At the PBEsol level, a neutral vacancy on the Al sublattice (site 1 of 3) in Al8 Rh1 Y2 [P4/mmm, tetragonal] (33-site supercell, all Δμ = 0 relative to the elemental phases) shows a defect formation energy of 1.54 eV.

At the r2SCAN level, the Ge1 Ni1 Sr2(11-20) surface [R3m, rhombohedral] (10.5-Å-thick slab) shows a work function of 2.78 eV.

At the rMS-RPBEl level, TiAlN2 [I-42d] shows a density of states within about 0.4 eV of the Fermi level of 0.483 states/eV per atom.

According to r2SCAN, Ta substituting for Ti in HfTiSe3Te [P21/m] (1 in 4) has a density of states within about 0.4 eV of the Fermi level of 0.400 states/eV per atom.